DFT results

cristobalite-like GeSe2 in I-42d was studied in r²SCAN, where its electronic permittivity by r2SCAN equals 6.93.

Within r2SCAN, on the structure from HSEsol, tetragonal Ga4Sb2SnTe in I-42m is found to have an electronic permittivity in r2SCAN of 15.27.

TiFe4Ni15 in P4/mmm was studied in r2SCAN+DMFT at 600 K with a fixed double counting, where its daylight transmittance of a metal's 10 nm film by DMFT equals 21 %, its paramagnet's gap in DMFT's optics equals 0.0 eV, its weight of the conductivity under 0.5 eV by DMFT, as a share of the bands' equals 57 %, its absorption coefficient at 5000 nm by DMFT equals 28.0 per μm, its reflectance at 5000 nm by DMFT equals 84 % and its solar absorptance of a flat surface by DMFT equals 31.3 %.

orthorhombic As3La4S in Cmmm was studied in PBEsol, where its phonon-limited resistivity at 300 K along the best direction equals 24.47 μΩ cm, its ratio of the highest to the lowest resistivity by direction equals 1.01, its phonon-limited resistivity at 77 K by Ziman's formula equals 3.79 μΩ cm, its rise of the phonon-limited resistivity with temperature at 300 K equals 0.361 % per K, its Drude lifetime of the electrons at 300 K equals 18.3 fs and its plasma energy in PBEsol equals 3.30 eV.

Within G0W0@r2SCAN (with r2SCAN's spin-orbit coupling added), GaAl2N3 in Cm is found to have a computed least direct gap by G0W0 with spin-orbit coupling of 5.22 eV and a computed excess of the least direct gap over the band gap by G0W0 with spin-orbit coupling of 0.00 eV.

Within r²SCAN, tetragonal LaNi4Zn8 in I4/mmm is found to have a computed band gap of 0.00 eV.

tetragonal BaPdPtSb2 in P4/nmm was studied in Meep, on r2SCAN, where its wire-grid extinction ratio at 365 nm equals 20.4 dB and its wire-grid transmittance at 365 nm equals 65 %.

BaZnS2 in Pnma was studied in r2SCAN+rVV10, where its computed band gap equals 2.18 eV.

orthorhombic BeHg2Te3 in Cmc21 (temperature: 300) was studied in Boltzmann equation in the hybrid HSE06, where its mean lattice thermal conductivity at 300 K by the Boltzmann equation in HSE06 equals 1.25 W/(m K), its lattice thermal conductivity in its worst direction at 300 K by the Boltzmann equation in HSE06 equals 1.12 W/(m K), its ratio of the best direction's lattice thermal conductivity to the worst's at 300 K by the Boltzmann equation in HSE06 equals 1.28, its mean width of the phonons, as a share of their frequency, at 300 K by the Boltzmann equation in HSE06 equals 3.34 % and its share of the lattice thermal conductivity that is tunnelling between modes at 300 K by the Boltzmann equation in HSE06 equals 5.82 %.

In experiments on STa (phase not stated), the density is 9.2 g/cm³. hexagonal STa in P-6m2 was studied in r²SCAN, where its density equals 11.53 g/cm³, its energy above competing phases equals 247 meV/atom, its cohesive energy equals 6.26 eV/atom and its states at Fermi level equals 0.58 per eV per atom.

Within r2SCAN+rVV10, Pd2Te in Pnma is found to have a volume of 18.8 Å³ per atom.

Within r²SCAN, the (0001) face of hexagonal Bi2CoY6 in P-62m (no spin) is found to have a surface energy of 0.99 J/m².